Simulation summary

Q: What does r²SCAN give for Pd4MnNi4 (I4/mmm)?
A: The volume is 13.0 Å³/atom.

Q: What does mBEEF give for CS14 (R-3m) (at 3 GPa)?
A: The hole mass (harmonic mean over directions) is 2.719 m_e.

Task: estimate the r²SCAN result for Sr2ZrAu3Sb4 (P-4m2).
Answer: volume 26.2 Å³/atom

Q: What does HSE give for Ba2UMnS6 (Fm-3m) (+1.5% uniaxial strain along [110], other dimensions held)?
A: The magnetic moment is 0.50 μB/atom.

Task: estimate the WC result for MnZn (P4/mmm) (on the lattice of MnAl).
Answer: magnetic moment 1.46 μB/atom

Task: estimate the SevenNet-l3i5+D3(BJ) (machine-learned potential) result for zinc metasilicate (Pnma).
Answer: lowest optical phonon at the zone centre (negative if imaginary) 125.6 cm⁻¹

Task: estimate the rVV10 result for NbTi2SnS8 (P3m1).
Answer: lowest optical phonon at the zone centre (negative if imaginary) 16.14 cm⁻¹

Task: estimate the rSCAN result for Ba2LaTaO6 (R-3) (+1.5% uniaxial strain along [1-100]) (remark: doubtful).
Answer: hole mass (harmonic mean over directions) 1.623 m_e

Q: What does vdW-DF give for CoPd5 (P-6m2) (+1.6% biaxial strain in the (0001) plane)?
A: The magnetic moment is 0.53 μB/atom.

Q: What does r²SCAN give for W2MoCo3 (Pmm2) (at 3 GPa)?
A: The longest distance from Mo to its first shell of neighbours is 2.917 Å and the change in volume is -1.027 %.

Task: estimate the r²SCAN result for Sn5C4O (Immm).
Answer: longest distance from C to its first shell of neighbours 2.515 Å

Q: What does HSEsol give for PdAu4 (Immm)?
A: The volume is 16.4 Å³/atom.

Task: estimate the GGA-PBEsol result for MgPb2Sn2Te5 (R3m).
Answer: calculated smallest direct gap 0.328 eV

Task: estimate the DFT-LDA result for CaLaInSn (Amm2).
Answer: calculated band gap 0.00 eV

Q: What does GGA-PBEsol give for V4Pd (Fmmm)?
A: The bulk modulus is 205 GPa.

Task: estimate the r²SCAN result for Mn4Ru2Pd2CoNi3 (I4mm).
Answer: magnetic moment 1.76 μB/atom